Formula, System, Theory, Remark, Gallium-71 quadrupolar coupling C_Q [MHz]
amorphous InGaZnO4 of low density (5.53 g/cm³), "Ga atom (bonded to 4 O; 3.51 Å from the defect) at an O vacancy holding one H (charge -1; as H on metal; the missing O was bonded to 1 Ga and 2 Zn; nearest metals Ga at 1.8 Å, Zn at 2.1 Å, Zn at 2.6 Å, In at 2.9 Å and Ga at 3.1 Å)", HSE06 on r²SCAN geometries, "such values missed their lab check; a learned potential made the glass; the structure isn't a minimum in HSE06; it may ionize in a larger cell; metals trap two of the electrons, and in HSE06 such forms are almost never as stable as charge +1; includes a lasting rearrangement of the glass", -21.3